DFT-r2SCAN run on amorphous indium gallium oxide with an atomic In:Ga ratio of 1:5, Ga atom (bonded to 4 O; 3.64 Å from the defect) at an O vacancy (charge 0; the missing O was bonded to 3 Ga; nearest metals Ga at 1.5 Å, Ga at 1.8 Å, Ga at 2.1 Å, Ga at 3.2 Å and Ga at 3.5 Å) (remark: such values missed their lab check; a learned potential made the glass) finished: ⁷¹Ga quadrupolar coupling constant C_Q = -19.9 MHz, η (EFG) = 0.81
LAK + Landauer transport run on hcp Ru asymmetric 77° GB (9 -5 -4 -3)/(-3 8 -5 -7) with interstitial O, site at rank 35 of 116 in descending stability according to a machine-learned interatomic potential, solute atoms per area 1.09 nm⁻² (remark: the same calculation in r2SCAN missed its lab check on pure metals' clean boundaries; the solute changed the boundary's structure; it moved off that site as it relaxed) finished: solute contribution to the specific grain boundary resistance = 0.077 fΩ m², AR = 0.789 fΩ m², mean electron reflection probability for incidence from the (9 -5 -4 -3) grain = 54.0 %, mean electron reflection probability for incidence from the (-3 8 -5 -7) grain = 57.5 %, G/A (Landauer) = 0.7060 ×10¹⁵ S/m²
DFT-r2SCAN run on rhombohedral Zr2Al4C5 in R-3m, #166, relaxed using the r2SCAN functional finished: specific Sharvin conductance, (0001) plane = 0.0973 ×10¹⁵ S/m², specific Sharvin conductance, (10-10) plane = 0.221 ×10¹⁵ S/m², specific Sharvin conductance, (11-20) plane = 0.223 ×10¹⁵ S/m², specific Sharvin conductance, (10-11) plane = 0.220 ×10¹⁵ S/m²
r2SCAN-D4//ωB97X-D3(BJ) run on the gas-phase dissociative electron attachment e⁻ + SnF4(OH2) → SnF3(OH2)⁻ (as loosely held pieces) + F (remark: not checked against measurements) finished: thermochemical threshold at 0 K = 0.65 eV
DFT-r2SCAN run on amorphous mixed oxide of indium, gallium and zinc in the atomic proportions 2:3:1, O atom (of a hydroxyl; neighbours Ga at 1.90 Å (which has 4 O), In at 2.12 Å (6 O); H at 1.004 Å; 1.0 Å from the defect) at interstitial H (charge -1; as a hydroxyl; nearest metals Ga at 2.5 Å, In at 2.5 Å, Ga at 2.6 Å, Ga at 3.0 Å and Ga at 3.0 Å) (remark: such values missed their lab check; a learned potential made the glass; it may ionize in a larger cell; metals trap two of the electrons, and in HSE06 such forms are almost never as stable as charge +1) finished: C_Q(¹⁷O) = 5.98 MHz, η (EFG) = 0.60
HSE06 on r2SCAN+rVV10 geometries run on a free-standing (010) film of 5 cation layers cut from non-polar orthorhombic (Pbcn) ZrO2, indexed on a 5.0 × 5.6 × 5.2 Å cell, bare (remark: not checked against measurements; the Pbcn crystal isn't quite a minimum; it may have no barrier to the lower form; only metastable; the k-mesh can miss a band edge) finished: χ (from bulk CBM, face with higher E_vac) = -0.39 eV, bulk-based EA of the surface with the lower E_vac = -0.42 eV
DFT-HSE06 run on m-hafnium(IV) oxide, nearest-neighbor In_Hf–Va_O pair, O site surrounded by 3 Hf atoms averaging 2.08 Å away, m_tot(q = +1) = 0 μB, m_tot(q = 0) = 1 μB (remark: one charge is never the lowest (negative U); such barriers missed their lab check, and real ones can be far lower) finished: classical barrier for electron capture at charge state +1 (configuration-coordinate diagram) = 0.07 eV, Marcus barrier for electron capture in charge state +1 = 0.05 eV
DFT-r2SCAN run on monoclinic hafnium zirconate in P21, #4, N_i, chemically ordered alloy finished: nearest-neighbour N–O distance, charge state -1 = 1.45 Å, nearest-neighbour N–Zr distance, charge state -3 = 2.06 Å
ωB97M-V//ωB97X-D3(BJ) run on gaseous Se(SiH3)2, name: bis(silyl)selenium finished: energy change on structural relaxation of the cation after vertical ionization = -0.34 eV
HSE06 on r2SCAN geometries run on InGaZnO4 (amorphous, low density, 5.24 g/cm³), In atom (bonded to 4 O; to 5 O without the defect; 2.10 Å from the defect) at an O vacancy holding one H (charge +1; as H on metal; the missing O was bonded to 1 In, 1 Ga and 1 Zn; nearest metals In at 2.1 Å, Zn at 2.4 Å, Ga at 3.3 Å, In at 3.5 Å and Zn at 3.7 Å) (remark: such values missed their lab check, which had only other elements; a learned potential made the glass; includes a lasting rearrangement of the glass) finished: ¹¹⁵In NQCC (C_Q) = -274 MHz
r2SCAN+rVV10 run on alpha-cristobalite SiO2(101) with 4.9 surface hydroxyls per nm² present as single silanols, full inhibitor layer of (dimethylamino)trimethylsilane (bound by SiMe3(NMe2) + H* → SiC3H9* + C2H7N), A = 1.63 nm², θ = 2.5 molecules nm⁻² finished: mean Si–O bond distance between adsorbate and surface = 1.67 Å, Bader charge of the largest adsorbed moiety of a molecule, averaged over the molecules = 0.87 e, change in the cell's dipole moment from the uninhibited surface (positive if its positive end points outward) = 0.61 e Å
r2SCAN+rVV10 run on nonpolar layered hexagonal GaN in which the layers are held flat and scandium substitutes for 33.3% of all cations while occupying only alternate basal layers, relaxed lattice, Ga32Sc16N48 simulation cell (remark: not checked against measurements) finished: ΔE relative to wurtzite = 215.0 meV per formula unit
DFT (LDA) run on P21/c Hf0.5Zr0.5O2 with 3.12% of the cations replaced by Ga and 3.12% by Ta, relaxed lattice parameters and positions (zero stress), one Hf15Zr15GaTaO64 SQS, no configurational averaging finished: mean static dielectric constant at fixed strain = 18.8, smallest principal component of the clamped static dielectric tensor = 15.4, intermediate principal clamped static permittivity ε^S = 19.6, highest principal static relative permittivity at constant strain = 21.5
LAK on r2SCAN geometries run on amorphous mixed oxide of indium, gallium and zinc in the atomic proportions 4:1:1, O atom (bonded to 2 In and 1 Ga; to 2 In and 2 Ga without the defect; 2.37 Å from the defect) at interstitial H (charge +1; as a hydroxyl; nearest metals Ga at 2.4 Å, In at 2.7 Å, In at 2.7 Å, Ga at 2.9 Å and Ga at 3.1 Å) (remark: such values missed their lab check; a learned potential made the glass) finished: C_Q(¹⁷O) = 2.82 MHz
r2SCAN-D4/SMD//B3LYP-D4 run on OH⁻ attack on Si(OH)3-H in water leading to Si–H cleavage, extra explicit waters: 3, etchant: 1 M, mechanism: associative (remark: this method missed its lab check; the change with temperature is unreliable) finished: log10 of the Eyring rate constant per bond (s⁻¹) at 80 °C and 1 M etchant = 5.3
HSE06 on r2SCAN geometries run on amorphous mixed oxide of indium, gallium and zinc in the atomic proportions 5:1:3, In atom (bonded to 6 O; 3.95 Å from the defect) at an O vacancy holding two H (charge 0; as two H on metals; the missing O was bonded to 2 In and 1 Zn; nearest metals In at 2.1 Å, In at 2.1 Å, Zn at 2.2 Å, In at 3.2 Å and Zn at 3.2 Å) (remark: such values missed their lab check, which had only other elements; a learned potential made the glass) finished: ¹¹⁵In NQCC (C_Q) = 157 MHz